Simulation summary

fcc Ba | DFT-PBE (remark: doubtful) | isotropic Poisson ratio (VRH): 0.288; vs lab value: Ba (A2, Im-3m): Poisson's ratio 0.28 (298 K)
antifluorite Li₂Se in Fm3̄m | PET-OMAD-S (machine-learned potential) | isotropic Poisson ratio (VRH): 0.214 | longitudinal sound velocity v_l (polycrystalline): 4.730 km/s | transverse acoustic velocity v_T in polycrystalline form: 2.853 km/s | Θ_D (elastic): 361.5 K